Computed values

r²SCAN+D3(BJ) gives HgI (No. 216) an average DOS within approximately ±0.2 eV of the Fermi level of 0.818 states/eV per atom, an avg. Fermi velocity v<sub>F</sub> of 3.624 10⁵ m/s and a relative total energy (I4/mmm phase taken as zero) of 405.9 meV per atom.